| Crystal | System | Theory | Minimum Hirshfeld charge on a single Cu atom [e] | Most positive copper Hirshfeld atomic charge [e] | Minimum Hirshfeld charge on a single F atom [e] | Most positive fluorine Hirshfeld atomic charge [e] | Lowest Hirshfeld atomic spin density among the Cu atoms | Maximum Hirshfeld atomic spin population for Cu |
|---|---|---|---|---|---|---|---|---|
| gaseous [(CuF)2]⁺ | doublet, cation of: copper monofluoride dimer | ωB97X-D3(BJ) | 0.73 | 0.96 | -0.36 | -0.34 | 0.00 | 0.84 |